- Si2 adsorbed on the Mo(110) surface: rev-vdW-DF2 (remark: this method missed its lab check) energy of formation from SiH4(g) and H2(g) -2.38 eV
- H atom transfer from adsorbed CH3NCH2 to the Si-terminated NiSi2(111) surface, leaving CH2NCH2*: RPBE//rev-vdW-DF2 (remark: not checked against measurements) ΔEr (each adsorbed species calculated separately) 0.42 eV
- a free-standing (-101) film of 8 cation layers cut from monoclinic (P21/c) HfO2, with 4 H2O taken up on each face per 35 Å² cell: one-shot HSE06 on r2SCAN+rVV10 orbitals and geometries (remark: the same calculation in r2SCAN+rVV10 missed its lab check) surface energy per unit area (mean of both faces, relative to the crystal and free H2O at 0 K) -0.4 J/m², total-energy change on adsorption per H2O added to the pristine slab (negative if stabilizing) -1.004 eV
- La-substituted wurtzite GaN (16.7% cation-site substitution), (0001) film, biaxial strain ε = -3%, one quasi-random cation arrangement in a Ga40La8N48 cell: DFT-LDA (remark: the same calculation in r2SCAN+rVV10 missed its lab check) ordinary component of the high-frequency dielectric tensor, E ⊥ c 6.53, high-frequency relative permittivity ε∞ along c 6.87